DFT results

low-density a-InGaZnO4 (ρ = 4.75 g/cm³), O atom (bonded to 1 Ga and 2 Zn; 3.96 Å from the defect) at an O vacancy holding one H (charge +1; as H on metal; the missing O was bonded to 2 Ga and 1 Zn; nearest metals Zn at 2.0 Å, Ga at 2.5 Å, Ga at 3.3 Å, In at 3.6 Å and In at 3.7 Å) by LAK on r2SCAN geometries (remark: such values missed their lab check; a learned potential made the glass; includes a lasting rearrangement of the glass) -> C_Q (e²qQ/h) of ¹⁷O 4.51 MHz